Crystal; Functional; Activation entropy at 298 K and 1 bar (from separated reactants, singlet path) [J/(mol K)]; Zero-point contribution to the activation enthalpy (from separated reactants, singlet path) [kJ/mol]
gas-phase reaction of IrCl(CO)3 with SiH2Cl2 giving the oxidative-addition product IrH(SiHCl2)Cl(CO)3; ωB97X-D3(BJ); -173.3; 1.6